[r2SCAN+rVV10] clean Mo(110) surface, reaction MoO2Br2 → MoO2Br* + Br* at a full inhibitor layer of (dimethylamino)trimethylsilane (bound by SiMe3(NMe2) → SiC5H14N* + ½ H2; 2.0 per nm²), supercell area of 1.54 nm² (remark: other bonds change too; the inhibitors move aside, over an unknown barrier): smaller reactive Mo-Br separation at the transition state = 2.70 angstrom, longer reacting Mo–Br bond distance at the saddle point = 3.30 angstrom, transition-state Mo–Mo distance between the reacting atoms = 3.45 angstrom